Compound; Space group; Functional; Remark; Result
Ti2InB; P63/mmc; r²SCAN; -; "modulus of rigidity (G) 74 GPa; modulus of elasticity 181 GPa"
Cr8As3P; P4mm; r²SCAN; -; "maximum atomic magnetic moment μ_max 3.26 Bohr magnetons; magnetization 0.00 T; magnitude of the spin polarisation of the Fermi-level density of states 4 %"
Pb2SiO4; P-421m; GGA-PBE; -; magnetization M 0.00 μB/atom
Co2NiSe2; #139; r²SCAN; -; E_f 0.13 eV/atom
SnCsAsSe4; #2; r²SCAN+rVV10; -; calculated minimum direct band gap 1.39 eV
Bi2CoFeO6; P4mm; GGA-PBEsol; -; cell volume per atom 12.7 Å^3/atom
SrB2O3F2; P63cm; r²SCAN; -; E_f -3.19 eV/atom
Rh3Na2As; #166; r²SCAN+rVV10; the magnetic order is undecided; "maximum atomic magnetic moment μ_max 0.28 Bohr magnetons; magnetization 0.00 T; magnitude of the spin polarisation of the Fermi-level density of states 0.0 %; magnetic energy difference ΔE = E_other − EFM (lowest-energy other order) -1 meV per magnetic atom"